Q: What does EAM (force field) give for Co2FeAl [Fm-3m] (+0.75% uniaxial strain along [111])?
A: The V/N is 12.2 Å3/atom.

Task: estimate the DFT-r2SCAN result for orthorhombic Pb2CuS3 [No. 71] (remark: without LO-TO splitting).
Answer: highest optical phonon frequency at Γ 311 cm⁻¹